Calculated properties

4H-silicon carbide, complex of a F-for-C substitution and a vanadium-for-Si substitution, 4H polytype, charge +2, spin 1, on the hexagonal site of C and the quasi-cubic site of Si, about C1 symmetry, nucleus: Si with 4 C at 1.85 to 1.91 Å, 3.1 Å from the atom with the most spin, mean of 2 alike by PBEsol on HSE06 geometries (remark: the isotropic part lacks core polarization) → ²⁹Si isotropic hyperfine coupling constant -17.2 MHz, ²⁹Si anisotropic hyperfine parameter b (with A∥ = a + 2b) -0.83 MHz
silicon-I, complex of Au on a lattice site and Fe at an interstitial site, charge 0, spin 3/2, about Cs symmetry, nucleus: Si with 4 Si at 2.34 to 2.40 Å and 1 Fe at 2.61 Å, 2.61 Å from the atom with the most spin by r²SCAN on HSE06 geometries (remark: the isotropic part lacks core polarization) → ²⁹Si isotropic hyperfine coupling constant -11.6 MHz, ²⁹Si anisotropic hyperfine parameter b (with A∥ = a + 2b) 1.16 MHz